With GGA-PBEsol, we obtain for Al4Li5 (#164) a bulk modulus B0 of 44 GPa. With SevenNet-0 (machine-learned potential), we obtain for ordered NiPtGe0.5Si1.5 (#6) a formation enthalpy of -0.5 eV atom⁻¹. Calculations on a neutral N vacancy (next to 6 Ta) in TaNbN2 (P-6m2) (32-atom cell, from the pure elements) with GGA-PBEsol (remark: doubtful: it includes the strain energy of another functional's geometry) yield a defect formation energy of 5.6 eV. In experiments on SiO2 (amorphous), the ionisation energy is 9.4 eV. With GGA-PBEsol, we obtain for a (001) slab of rutile-type silicon(IV) oxide (thickness t = 4.0 Å) a valence band maximum below the vacuum level of 7.0 eV.